Simulation summary

Calculations on a top Al atom (originally bonded to 3 F and 3 O) carrying 3 NMe2 (the surface has 3 F fewer) on fluorinated α-Al₂O₃(0001) with 10.2×10¹⁴ F/cm² (in a rebuilt form of the surface, 1.37 nm² cell) with r²SCAN+rVV10 (remark: a state may be metastable; the starting site has a lower form; the surface has many rebuilt forms, and lower ones may exist) yield a Bader partial charge on the aluminum atom of 2.53 e, a total ligand charge by Bader partitioning of -2.38 e, a distance the Al atom is displaced outwards of 0.15 Å, a shortest Al–surface bond length of 1.93 Å and a remaining back-bond count of the Al atom to the surface of 3.